{"compound": "CuInO₂(011̄2) with a cubic CdSe(110) overlayer", "method": "r²SCAN+rVV10", "work of separation W_sep [J m⁻²]": 0.932, "shortest interfacial contact distance [Å]": 2.36, "interface dipole [eV]": 0.483}
{"compound": "TaWCo6", "space_group": "P-6m2", "method": "PBEsol", "density ρ [g/cm³]": 13.16, "energy relative to competing phases [meV per atom]": 0, "electronic density of states at the Fermi level N(EF) [per eV per atom]": 0.96}
{"compound": "Cmcm YSi(010) on Fm-3m NaCl(110), fit 3", "method": "r²SCAN+rVV10 with HSE06 band edges", "remark": "this method failed a lab check: a barrier's change between two metals on one substrate", "Schottky barrier height for electrons [eV]": 1.21, "Schottky barrier height for holes [eV]": 5.48}
{"compound": "Rh(001) on MgF2(101) (rutile structure)", "method": "r²SCAN+rVV10 with HSE06 band edges", "Schottky barrier height for electrons [eV]": 3.68}